{"compound": "4H-SiC", "space_group": "P63mc", "system": "vanadium (V, which isn't a vacancy) on Si's site next to interstitial C, 4H polytype, charge +2, Cs symmetry", "method": "PBEsol at r²SCAN's lattice", "remark": "further local modes may be missing", "average distance between the defect C atom and 2 neighboring C atoms [Å]": 1.452}